First-principles data

SnCu₃ in #194 / DFT (r2SCAN) / work of adhesion to MgO(001) by r2SCAN 0.21 J/m² / energy of the interface with MgO(001) by r2SCAN 1.82 J/m² / wetting ratio with MgO(001) by r2SCAN 0.11
CrB-type YSi in Cmcm / DFT (r2SCAN) / work of adhesion to MgO(001) by r2SCAN 0.42 J/m² / energy of the interface with MgO(001) by r2SCAN 1.76 J/m² / wetting ratio with MgO(001) by r2SCAN 0.19
Hf3Rh2In3 in P-62m / DFT (r2SCAN) / work of adhesion to MgO(001) by r2SCAN 0.93 J/m² / wetting ratio with MgO(001) by r2SCAN 0.29
MgNi2Sn in Fm-3m / DFT (r2SCAN) / work of adhesion to MgO(001) by r2SCAN 0.36 J/m² / energy of the interface with MgO(001) by r2SCAN 1.86 J/m² / wetting ratio with MgO(001) by r2SCAN 0.16